## Mg1 Mn1 S4 Zr1 [Imma]
r2SCAN results
hole effective mass along the a axis: 0.69 mₑ
effective hole mass parallel to b: 1.3 mₑ
c-axis hole effective mass: 3.2 mₑ

## C2O2Cl2 [Pbca]
r2SCAN+rVV10 results
c-axis hole effective mass: 7.3 mₑ
effective hole mass parallel to b: 8.2 mₑ
hole effective mass along the a axis: 21 mₑ

## B2 K2 Mo1 O6 [P-1]
r2SCAN+U results
hole effective mass at 5° from the b axis: 1.9 mₑ
mh at 6° to the (100) plane normal: 7.8 mₑ
hole effective mass at 19 degrees from the direction perpendicular to the ab plane: 23 mₑ

## O5 Pu1 Se1 [P2_1/m]
r2SCAN+rVV10 results
hole effective mass at 4° from the a axis: 3.8 mₑ
effective hole mass parallel to b: 4.7 mₑ
hole effective mass at 4 degrees from the direction perpendicular to the ab plane: 14 mₑ

## Ca1 Fe2 Np1 O6 [P1]
r2SCAN+U results
hole effective mass mh* at 19° from the b* axis: 6.8 mₑ
mh* at 20° from [101]: 11 mₑ
mh* at 11° from [10−1]: 15 mₑ

## CaFe2(SeO3)4 [P1]
r2SCAN+U results
mh* at 8° from [011]: 2.8 mₑ
mh* at 17° from [11−1]: 4.3 mₑ
mh* at 24° from [1−11]: 15 mₑ

## K2NiF4-type Ca2SiO4 [I4/mmm]
r2SCAN results
effective mass of holes in the a–b plane: 0.90 mₑ
c-axis hole effective mass: 5.3 mₑ

## Se1 Zn1 [P6_3mc]
r2SCAN results
effective mass of holes in the a–b plane: 0.95 mₑ
c-axis hole effective mass: 1.2 mₑ
experimental value: Se1 Zn1 (F-43m): hole mass = 0.6 m_e (density-of-states); Se1 Zn1 (zincblende, F-43m): hole mass = 0.6 m_e

## Cl5 Fe1 Tl3 [I422]
r2SCAN+U+rVV10 results
effective mass of holes in the a–b plane: 42 mₑ

## Br8 Mg3 Mn1 [R-3m]
r2SCAN+U+rVV10 results
effective mass of holes in the a–b plane: 1.4 mₑ
c-axis hole effective mass: 2.0 mₑ

## C6H16F4N2Si [P21]
r2SCAN+rVV10 results
m* of holes at 12° from the c-axis: 2.4 mₑ
effective hole mass parallel to b: 4.5 mₑ
mh at 12° to the (100) plane normal: 14 mₑ

## Hf1 N2 Sr1 [I-42d]
r2SCAN results
effective mass of holes in the a–b plane: 1.1 mₑ
c-axis hole effective mass: 5.6 mₑ

## C22H14N2 [P-1]
r2SCAN+rVV10 results
hole effective mass at 2° from the b axis: 3.2 mₑ
mh at 5° to the (100) plane normal: 5.5 mₑ
m* of holes at 12° from the c-axis: 33 mₑ

## Na3 Se6 Sm1 Tm2 [C2/m]
r2SCAN+rVV10 results
hole effective mass along the a axis: 0.55 mₑ
effective hole mass parallel to b: 0.55 mₑ
effective hole mass along the ab-plane normal: 2.8 mₑ

## S5 Sn1 Sr2 [P2_12_12]
r2SCAN results
effective hole mass parallel to b: 2.8 mₑ
c-axis hole effective mass: 3.9 mₑ
hole effective mass along the a axis: 6.2 mₑ

## TlAuSnS3 [P21/m]
r2SCAN+rVV10 results
effective hole mass parallel to b: 0.90 mₑ
mh* at 7° from [10−1]: 1.7 mₑ
hole effective mass along [101]: 4.4 mₑ

## Co1 H6 La1 [R-3m]
r2SCAN results
effective mass of holes in the a–b plane: 9.3 mₑ
c-axis hole effective mass: 10 mₑ

## Ba1 O11 P2 Ta2 [R-3m]
r2SCAN results
effective mass of holes in the a–b plane: 2.0 mₑ
c-axis hole effective mass: 2.2 mₑ

## C6H11Cl5OZr [P-1]
r2SCAN+rVV10 results
hole effective mass at 15° from the b axis: 5.9 mₑ
hole effective mass at 19° from the a axis: 7.6 mₑ
hole effective mass at 19 degrees from the direction perpendicular to the ab plane: 17 mₑ

## Na4UO5 [I4/m]
r2SCAN results
effective mass of holes in the a–b plane: 3.6 mₑ
c-axis hole effective mass: 3.9 mₑ

## H8 Li2 Ni1 Sr1 [P-3m1]
r2SCAN results
effective mass of holes in the a–b plane: 0.50 mₑ
c-axis hole effective mass: 0.99 mₑ

## Cd2BiI [I-42d]
r2SCAN+rVV10 results
effective mass of holes in the a–b plane: 1.3 mₑ
c-axis hole effective mass: 1.2 mₑ

## Cl6 Hg1 K1 Ru1 [P312]
r2SCAN+rVV10 results
effective mass of holes in the a–b plane: 7.1 mₑ
c-axis hole effective mass: 29 mₑ

## Br1 F6 Rb1 [R-3m]
r2SCAN results
effective mass of holes in the a–b plane: 9.7 mₑ
c-axis hole effective mass: 3.6 mₑ